## hexagonal lanthanum(III) oxide, Y at the La position, charge 0, atom: O with 1 Y at 2.32 Å and 3 La at 2.35 Å, 2.3 Å from the defect
HSE06 ΔSCF on r2SCAN geometries results
remark: such values missed their lab check
O 1s XPS chemical shift vs. the equivalent site in the defect-free crystal: -0.01 eV
O 1s binding energy minus its site-averaged value in the defect-free lattice: 0.13 eV

## bixbyite indium sesquioxide, Mg-Ge pair (Mg(In)–Ge(In)), charge 0, on the In site with 6 O at 2.18 Å and the In site with 6 O at 2.13 to 2.23 Å, atom: O with 1 Ge at 1.91 Å, 2 In at 2.17 to 2.23 Å and 1 Mg at 2.38 Å, 1.9 Å from the defect
PBEsol ΔSCF on r2SCAN geometries results
remark: such values missed their lab check
O 1s core-level shift relative to the perfect crystal: -0.02 eV

## OH-terminated amorphous SiO2 (4.1 OH nm⁻²), O atom (in C2H7O3Si; bonded to C and Si; accepting an H bond from O) of the adsorbed product of the step O-Si(OMe)3* + H2O → O-Si(OH)(OMe)2* + MeOH (earlier: Si(OMe)4 binds at O-H and loses OMe as MeOH), coverage 0.69 per nm²
HSE06 ΔSCF on r2SCAN+rVV10 geometries results
remark: not checked against measurements; one small patch, and a learned potential made the glass; the surface is metastable, as it has a lower form; the product may have lower forms
core-level O 1s binding-energy shift (relative to O bonded to C and Si in gaseous Si(OMe)4): 0.35 eV

## anatase TiO2(001) hydroxylated to 4.7 terminal OH groups/nm², O atom (in C12H21O2Ti; bonded to C and Ti; accepting an H bond from O; one of 2 alike) of the adsorbed product of the step O-H* + Ti(C5Me5)(OMe)3 → O-Ti(C5Me5)(OMe)2* + MeOH, coverage 0.78 per nm²
r2SCAN ΔSCF on r2SCAN+rVV10 geometries results
remark: not checked against measurements; the real surface's full reconstruction is left out; the product may have lower forms
core-level O 1s binding-energy shift (relative to O bonded to C and Ti in gaseous Ti(C5Me5)(OMe)3): 0.17 eV
initial-state part of the O 1s shift (relative to O bonded to C and Ti in gaseous Ti(C5Me5)(OMe)3): 1.21 eV
final-state (screening) part of the O 1s shift (relative to O bonded to C and Ti in gaseous Ti(C5Me5)(OMe)3): -1.04 eV

## monoclinic hafnium dioxide, Cu-Zr pair (Cu(i)–Zr(Hf)), charge +1, atom: O with 1 Cu at 1.97 Å, 2 Hf at 2.14 to 2.16 Å and 1 Zr at 2.15 Å, 2.0 Å from the defect
HSE06 ΔSCF on r2SCAN geometries results
remark: such values missed their lab check
O 1s XPS chemical shift vs. the equivalent site in the defect-free crystal: 0.59 eV
O 1s binding energy minus its site-averaged value in the defect-free lattice: 0.33 eV

## crystalline Si(001) with a nitrided SiO2 overlayer, O atom (bonded to 2 Si at 1.61 to 1.63 Å with an angle of 142°; 2.1 Å from the defect's centre; 5.5 Å into the amorphous SiO2 from the other interface) at a Si dangling bond (backed by three O) with added Cl (charge 0; 5.7 Å into the amorphous SiO2 from the interface) in a stack
PBEsol ΔSCF on HSE06 geometries results
remark: atoms' shifts narrowly missed their lab check; one small model of the interface
O 1s XPS peak shift toward higher binding energy from the average position inside the amorphous SiO2 before the defect is introduced: 0.35 eV
ΔE_init(O 1s) relative to the mean binding energy inside defect-free a-SiO2: 0.38 eV
total minus initial-state O 1s BE shift, both measured from the mean line inside the amorphous SiO2 with the defect absent: -0.03 eV

## amorphous InGaZn4O7 capped with amorphous Al2O3, O atom (bonded to 1 H at 0.96 Å, 1 Zn at 1.92 Å and 1 In at 2.19 Å; bonded to the added H; 5.9 Å into the amorphous InGaZn4O7 from the interface) at Sn on Zn's site with added H (charge +1; 6.2 Å into the amorphous InGaZn4O7 from the interface) in a stack
PBEsol ΔSCF on HSE06 geometries results
remark: atoms' shifts narrowly missed their lab check; one small model of the interface; includes a wider rearrangement of the stack
O 1s binding energy shift with respect to the same atom without the defect: 1.85 eV
O 1s core-level shift in the initial-state approximation, with respect to the same atom in the absence of the defect: 0.94 eV
final-state (screening) contribution to the O 1s binding energy shift relative to the same atom in the defect-free structure: 0.91 eV

## amorphous oxide with a metal composition of In:Ga:Zn = 1:2:1, O atom (of a hydroxyl; neighbours Ga at 1.88 Å (which has 4 O), In at 2.21 Å (6 O); H at 1.000 Å; 1.0 Å from the defect) at interstitial H (charge +1; as a hydroxyl; nearest metals Ga at 2.3 Å, In at 2.6 Å, Ga at 2.8 Å, Ga at 2.8 Å and Ga at 2.9 Å)
HSE06 ΔSCF on r2SCAN geometries results
remark: a learned potential made the glass; without the cell's charged background, about 0.2 eV higher per unit of positive charge
O 1s chemical shift in binding energy, referenced to the average of all O sites in the defect-free film: 1.59 eV

## amorphous Ga-Zn mixed oxide with a molar Ga-to-Zn ratio of 1:5, O atom (of a hydroxyl; neighbours Ga at 1.86 Å (which has 4 O), Zn at 2.05 Å (4 O); H at 0.983 Å; 0.98 Å from the defect) at interstitial H (charge -1; as a hydroxyl; nearest metals Ga at 2.4 Å, Zn at 2.4 Å, Zn at 2.8 Å, Zn at 3.0 Å and Zn at 3.1 Å)
LAK ΔSCF on r2SCAN geometries results
remark: a learned potential made the glass; metals trap two of the electrons, and in HSE06 such forms are almost never as stable as charge +1; includes a lasting rearrangement of the glass; without the cell's charged background, about 0.2 eV higher per unit of positive charge
O 1s chemical shift in binding energy, referenced to the average of all O sites in the defect-free film: 1.57 eV

## amorphous oxide with a metal composition of In:Ga:Zn = 1:4:1, O atom (of a hydroxyl; neighbours Ga at 2.03 Å (which has 5 O), Ga at 2.06 Å (5 O), In at 2.49 Å (5 O); H at 0.983 Å; 0.98 Å from the defect) at interstitial H (charge -1; as a hydroxyl; nearest metals Ga at 2.4 Å, Ga at 2.5 Å, Ga at 2.6 Å, Ga at 3.0 Å and In at 3.1 Å)
HSE06 ΔSCF on r2SCAN geometries results
remark: a learned potential made the glass; metals trap two of the electrons, and in HSE06 such forms are almost never as stable as charge +1; without the cell's charged background, about 0.2 eV higher per unit of positive charge
O 1s chemical shift in binding energy, referenced to the average of all O sites in the defect-free film: 1.32 eV

## Ga2O3 with an amorphous structure, O atom (neighbours Ga at 1.83 Å (which has 4 O), Ga at 1.85 Å (4 O); 3.94 Å from the defect) at an O vacancy holding one H (charge -1; as H on metal; the missing O was bonded to 3 Ga; nearest metals Ga at 1.4 Å, Ga at 1.7 Å, Ga at 2.1 Å, Ga at 3.1 Å and Ga at 3.5 Å)
HSE06 ΔSCF on r2SCAN geometries results
remark: not checked against measurements; a learned potential made the glass; metals trap two of the electrons; without the cell's charged background, about 0.2 eV higher per unit of positive charge
O 1s chemical shift in binding energy, referenced to the average of all O sites in the defect-free film: -0.52 eV

## SiO2/GaN(1-100) stack, O atom (bonded to 3 Si at 1.79 to 1.85 Å; 4.3 Å from the defect's centre; 4.5 Å into the amorphous SiO2 from the interface) at an O vacancy (charge +2; 5.5 Å into the amorphous SiO2 from the interface) in a stack
r2SCAN ΔSCF on HSE06 geometries results
remark: atoms' shifts narrowly missed their lab check; one small model of the interface
O 1s binding energy shift with respect to the same atom without the defect: 3.12 eV

## monolayer WSe2 capped with amorphous HfO2, O atom (bonded to 2 Hf at 1.97 to 1.98 Å with an angle of 106°; 3.4 Å from the defect's centre; 1.9 Å into the amorphous HfO2 from the interface) at an O vacancy with added F (charge +1; 0.5 Å into the amorphous HfO2 from the interface) in a stack
HSE06 ΔSCF on HSE06+D3(BJ) geometries results
remark: atoms' shifts narrowly missed their lab check; one small model of the interface; includes a wider rearrangement of the stack; atoms move off their sites
O 1s XPS peak shift toward higher binding energy from the average position inside the amorphous HfO2 before the defect is introduced: -0.84 eV